DFT results

- SiO2(101) surface (α-cristobalite) bearing 4.9 OH/nm² as single silanols, reaction O-SiHMe(OEt)* + O3 → O-SiH(OEt)(OOOMe)* (oxidant's insertion; following O-H* + SiHMe(OEt)2 → O-SiHMe(OEt)* + EtOH; the grafted Si is bonded to one O of the surface), 1.63 nm² supercell: ωB97M-V//r2SCAN+rVV10 (remark: not checked against measurements) E_ads before reaction (negative = bound) -0.25 eV, reaction energy from separated reactants to product -3.13 eV, E_rxn at the most stable site found (product vs. separated reactants) -3.21 eV
- bare Ge(001)-2×1 surface, reaction SbH3(g) → SbH2* + H* (dissociative adsorption) at the two atoms of one dimer (bare Ge and bare Ge), 2.56 nm² supercell: rev-vdW-DF2//r2SCAN+rVV10 (remark: not checked against measurements) E_ads before reaction (negative = bound) -0.63 eV, reaction energy from separated reactants to product -1.59 eV